Simulation summary

[RPBE//rev-vdW-DF2] the reaction HCHO* → HCO* + H* on Ir(111) precovered with 7.8 Cl per nm², 1.03 nm² cell (remark: the layer rearranges into a higher form than its reference, and a lower one may exist; an adsorbed state may be short-lived; the search may have missed a lower arrangement of the layer; the reactant is unbound in this method, so this means little): activation barrier relative to the adsorbed reactant = 0.43 eV
[r²SCAN+rVV10//rev-vdW-DF2] CH3CH2OH(ads) → CH3CHOH(ads) + H(ads) on Mo(110) at a CH2CHCH2 precoverage of 2.7 nm⁻², periodic surface cell of 1.12 square nanometres (remark: the same calculation in rev-vdW-DF2 missed its lab check on clean surfaces' barriers): activation barrier relative to the adsorbed reactant = 0.68 eV, reverse reaction barrier with respect to separately adsorbed products = 1.08 eV, transition-state energy relative to that on the clean surface, both referenced to the gas phase = 0.28 eV
[r²SCAN+rVV10//rev-vdW-DF2] bond scission of adsorbed N2H4 that gives NH2NH* and H* on rhodium (100) (remark: the same calculation in rev-vdW-DF2 missed its lab check): activation barrier relative to the adsorbed reactant = 0.80 eV, transition-state energy relative to the gas-phase reactant = -1.09 eV
[optB88-vdW//rev-vdW-DF2] reaction Ru(C2H5)Cp(CO)2* → Ru(cyclo[CCHCHCHCH])(C2H5)(CO)2* + H* on Ru(0001) precovered with 7.5 NH per nm², periodic surface cell of 1.59 square nanometres (remark: the same calculation in rev-vdW-DF2 missed its lab check on clean surfaces' barriers; the layer has a lower arrangement that the search missed): activation barrier relative to the adsorbed reactant = 0.71 eV, transition-state energy relative to the gas-phase reactant = -1.20 eV, transition-state energy relative to that on the clean surface, both referenced to the gas phase = 1.14 eV